Computed values

m-HfO₂, Hᵢ-Nᵢ, charge -1, spin 1/2, about C1 symmetry, nucleus: Hf with 7 O at 2.12 to 2.30 Å, 1 N at 2.21 Å and 1 H at 2.45 Å, 2.21 Å from the atom with the most spin by r²SCAN on HSE06 geometries (remark: this charge is never the stable one; the isotropic part lacks core polarization) => isotropic ¹⁷⁷Hf hyperfine coupling a -23.1 MHz, axial ¹⁷⁷Hf hyperfine coupling b (A∥ = a + 2b) -0.53 MHz